When a zirconium-for-silicon substitution next to a silicon-site vacancy (ZrSi–VSi) in quartz (SiO$_{2}$) [P3$_{2}$21, no. 154] (net spin 1 μB at charge +1 and 0 μB at charge 0) is calculated with HSE06 (remark: from an extrapolated curve; such barriers missed their lab check, and real ones can be far lower), the classical thermal barrier for hole capture from the 1D configuration-coordinate model, starting charge state 0 is 0.04 eV and the hole capture barrier from Marcus theory (initial charge state 0) is 0.06 eV. We ran HISS on interstitial carbon next to interstitial carbon ($\mathrm{C_{i}}$–$\mathrm{C_{i}}$) in 4H-SiC (net spin 0 μB at charge +2 and 1 μB at charge +1) (remark: from an extrapolated curve; such barriers missed their lab check, and real ones can be far lower) and found that its height of the crossing point above the initial-state minimum in the configuration coordinate diagram, electron capture at q = +2 is 1.47 eV. When an aluminum-for-gallium substitution next to a gallium-site vacancy (AlGa–VGa) in GaN (net spin 2 μB at charge +1 and 3 μB at charge 0, in a metastable form at charge +1) is calculated with DD-r2SCAN (remark: may be a broken-symmetry spin state; the spin is unsure; the carrier changes its orbital on the way; such barriers missed their lab check, and real ones can be far lower), the classical thermal barrier for hole capture from the 1D configuration-coordinate model, starting charge state 0 is 0.07 eV and the hole capture barrier from Marcus theory (initial charge state 0) is 0.13 eV. We ran DD-r2SCAN on a magnesium-for-hafnium substitution next to hydrogen in an interstitial position ($\mathrm{Mg_{Hf}}$–$\mathrm{H_{i}}$) in baddeleyite-type HfO$_{2}$ (net spin 1 μB at charge 0 and 0 μB at charge -1) (remark: one charge is never the lowest (negative U); the host also self-traps holes; from an extrapolated curve; such barriers missed their lab check, and real ones can be far lower) and found that its classical thermal barrier for hole capture from the 1D configuration-coordinate model, starting charge state -1 is 0.00 eV and its hole capture barrier from Marcus theory (initial charge state -1) is 0.01 eV.